First-principles data

compound & case & theory & remark & result \\
\hline
hydroxylated m-HfO$_2$ (001) surface, bridging OH density 7.6 nm⁻² & etch step *Hf + *OH + HCl(g) + H2O(g) → *Hf-Cl + H2O(g) + H2O(g) (HCl turning OH into H2O, with H2O as the proton's relay), periodic surface cell, 1.06 nm² in area & r2SCAN+rVV10 & - & r(Hf–Cl) for the newly formed bond, product 2.51 angstrom \\
amorphous In-Ga-Zn-O (In:Ga:Zn = 4:1:1) & In atom (bonded to 5 O at 2.07 to 2.33 Å), non-defective cell, melt-quench realization 2 & LAK on r2SCAN geometries & such values missed their lab check, which had only other elements; a learned potential made the glass & ¹¹⁵In NQCC (C_Q) -273 MHz \\